Simulation summary

[r2SCAN] YbRu3B2 (P6/mmm, #191): absorption of a small sphere in water (400 to 700 nm) = 19 μm²/μm³, absorption of a small sphere in water (700 to 1350 nm) = 4.8 μm²/μm³
[r2SCAN] Ti9Zn2Al (P4/mmm, #123): absorption of a small sphere in water (400 to 700 nm) = 15 μm²/μm³, absorption of a small sphere in water (700 to 1350 nm) = 4.6 μm²/μm³
[r2SCAN+rVV10] BaCd2SbP (P3m1, #156): absorption of a small sphere in water (400 to 700 nm) = 7.1 μm²/μm³, absorption of a small sphere in water (700 to 1350 nm) = 0.92 μm²/μm³
[r2SCAN+rVV10] ZrNbSe4 (C2/m, #12): absorption of a small sphere in water (400 to 700 nm) = 17 μm²/μm³, absorption of a small sphere in water (700 to 1350 nm) = 7.0 μm²/μm³
[r2SCAN] ScZnIn2 (Cmcm, #63): absorption of a small sphere in water (400 to 700 nm) = 14 μm²/μm³, absorption of a small sphere in water (700 to 1350 nm) = 3.4 μm²/μm³
[r2SCAN] Sc3ZrP3 (P213, #198): absorption of a small sphere in water (400 to 700 nm) = 18 μm²/μm³, absorption of a small sphere in water (700 to 1350 nm) = 7.0 μm²/μm³
[r2SCAN] La4In (I4/m, #87): absorption of a small sphere in water (400 to 700 nm) = 15 μm²/μm³, absorption of a small sphere in water (700 to 1350 nm) = 3.5 μm²/μm³
[r2SCAN] Ag3Zn3Al2 (C2/m, #12): absorption of a small sphere in water (400 to 700 nm) = 9.0 μm²/μm³, absorption of a small sphere in water (700 to 1350 nm) = 3.0 μm²/μm³
[r2SCAN] Ca6AgIn2 (P42/mnm, #136): absorption of a small sphere in water (400 to 700 nm) = 40 μm²/μm³, absorption of a small sphere in water (700 to 1350 nm) = 4.4 μm²/μm³
[r2SCAN+rVV10] SrCaPdZn (R3m, #160): absorption of a small sphere in water (400 to 700 nm) = 50 μm²/μm³, absorption of a small sphere in water (700 to 1350 nm) = 7.6 μm²/μm³
[r2SCAN] La3N2Cl (P63/mmc, #194): absorption of a small sphere in water (400 to 700 nm) = 20 μm²/μm³, absorption of a small sphere in water (700 to 1350 nm) = 16 μm²/μm³
[r2SCAN] YThAl6 (P-6m2): absorption of a small sphere in water (400 to 700 nm) = 11 μm²/μm³, absorption of a small sphere in water (700 to 1350 nm) = 2.9 μm²/μm³
[r2SCAN] Zr2Ru5GaB2 (P4/mbm, #127): absorption of a small sphere in water (400 to 700 nm) = 8.9 μm²/μm³, absorption of a small sphere in water (700 to 1350 nm) = 5.6 μm²/μm³
[r2SCAN] Ti3Mo2Pt (Cmmm): absorption of a small sphere in water (400 to 700 nm) = 12 μm²/μm³, absorption of a small sphere in water (700 to 1350 nm) = 3.7 μm²/μm³
[r2SCAN] CoRuIr (Imm2): absorption of a small sphere in water (400 to 700 nm) = 6.9 μm²/μm³, absorption of a small sphere in water (700 to 1350 nm) = 2.3 μm²/μm³
[r2SCAN] Fe4Rh (R-3m, #166): absorption of a small sphere in water (400 to 700 nm) = 14 μm²/μm³, absorption of a small sphere in water (700 to 1350 nm) = 4.8 μm²/μm³
[r2SCAN] LiRh3Cd4 (I4/mmm): absorption of a small sphere in water (400 to 700 nm) = 24 μm²/μm³, absorption of a small sphere in water (700 to 1350 nm) = 5.5 μm²/μm³
[r2SCAN] Sc3Al (Pm-3m, #221): absorption of a small sphere in water (400 to 700 nm) = 24 μm²/μm³, absorption of a small sphere in water (700 to 1350 nm) = 4.7 μm²/μm³
[r2SCAN] Nb2Mo3 (I4/mmm, #139): absorption of a small sphere in water (400 to 700 nm) = 10 μm²/μm³, absorption of a small sphere in water (700 to 1350 nm) = 3.7 μm²/μm³
[r2SCAN] Yb2CdPb (Fm-3m, #225): absorption of a small sphere in water (400 to 700 nm) = 14 μm²/μm³, absorption of a small sphere in water (700 to 1350 nm) = 4.5 μm²/μm³
[r2SCAN] Y2RuGa (P4/mmm, #123): absorption of a small sphere in water (400 to 700 nm) = 15 μm²/μm³, absorption of a small sphere in water (700 to 1350 nm) = 7.0 μm²/μm³
[r2SCAN] Ti4Ga2CO (P-3m1): absorption of a small sphere in water (400 to 700 nm) = 16 μm²/μm³, absorption of a small sphere in water (700 to 1350 nm) = 4.7 μm²/μm³
[r2SCAN] Y2NiSi3 (Fmmm, #69): absorption of a small sphere in water (400 to 700 nm) = 13 μm²/μm³, absorption of a small sphere in water (700 to 1350 nm) = 5.6 μm²/μm³
[r2SCAN] Ca3Pd2Pt7 (R-3m): absorption of a small sphere in water (400 to 700 nm) = 18 μm²/μm³, absorption of a small sphere in water (700 to 1350 nm) = 4.0 μm²/μm³
[r2SCAN] Pd2CuBi (Fm-3m): absorption of a small sphere in water (400 to 700 nm) = 15 μm²/μm³, absorption of a small sphere in water (700 to 1350 nm) = 8.3 μm²/μm³
[r2SCAN] CuAu2 (I4/mmm): absorption of a small sphere in water (400 to 700 nm) = 30 μm²/μm³, absorption of a small sphere in water (700 to 1350 nm) = 1.4 μm²/μm³
[r2SCAN] TiFe3C (Pm-3m): absorption of a small sphere in water (400 to 700 nm) = 11 μm²/μm³, absorption of a small sphere in water (700 to 1350 nm) = 3.3 μm²/μm³
[r2SCAN] CaRu2Zn2C (P4/mmm, #123): absorption of a small sphere in water (400 to 700 nm) = 15 μm²/μm³, absorption of a small sphere in water (700 to 1350 nm) = 9.4 μm²/μm³
[r2SCAN] Pd8ZnBi2 (C2/m, #12): absorption of a small sphere in water (400 to 700 nm) = 17 μm²/μm³, absorption of a small sphere in water (700 to 1350 nm) = 4.6 μm²/μm³
[r2SCAN] MoMn4Ru (F-43m, #216): absorption of a small sphere in water (400 to 700 nm) = 8.5 μm²/μm³, absorption of a small sphere in water (700 to 1350 nm) = 3.0 μm²/μm³
[r2SCAN+rVV10] La8Te4SeS3 (R-3m, #166): absorption of a small sphere in water (400 to 700 nm) = 23 μm²/μm³, absorption of a small sphere in water (700 to 1350 nm) = 15 μm²/μm³
[r2SCAN] Ti2RhPd (I4/mmm, #139): absorption of a small sphere in water (400 to 700 nm) = 14 μm²/μm³, absorption of a small sphere in water (700 to 1350 nm) = 4.8 μm²/μm³